Computed values

[r²SCAN+rVV10] a-HfO2 (6.7 OH/nm²), H2O adsorbed on a full inhibitor layer of hexamethyldisilazane (bound by SiMe3(NHSiMe3) + H* → SiC3H9* + SiC3H11N; 2.5 per nm²), 1.19 nm² supercell (remark: one patch of a glass that a learned potential made): shortest distance from the molecule's O to the surface's Hf = 2.38 Å, shortest distance from the molecule's H to the surface's O = 1.83 Å, net Bader charge of the adsorbed molecule = -0.01 e